First-principles data

| Formula | System | Method | Remark | Oxygen-17 quadrupolar coupling C_Q [MHz] |
|---|---|---|---|---|
| amorphous In-Zn oxide (In:Zn = 1:3) | O atom (bonded to 2 In and 2 Zn; 3.73 Å from the defect) at an O vacancy holding two H (charge +2; as one H on metal and a hydroxyl; the missing O was bonded to 1 In and 3 Zn; nearest metals Zn at 1.9 Å, Zn at 1.9 Å, In at 2.4 Å, Zn at 2.5 Å and Zn at 3.0 Å) | LAK on r2SCAN geometries | such values missed their lab check; a learned potential made the glass | 3.10 |